1. 4H-SiC, C–Ti complex (C_i–Ti_Si), 4H polytype, charge -1, spin 1/2, on the quasi-cubic site of Si, about Cs symmetry, nucleus: Si with 4 C at 1.85 to 1.90 Å, 2.89 Å from the atom with the most spin, mean of 2 alike: DFT-HSE06 (remark: the isotropic part lacks core polarization) ²⁹Si HFC Axx (principal value of smallest magnitude) -20.2 MHz, median-magnitude eigenvalue of A(²⁹Si) -20.6 MHz, ²⁹Si principal hyperfine coupling constant of largest magnitude -22.5 MHz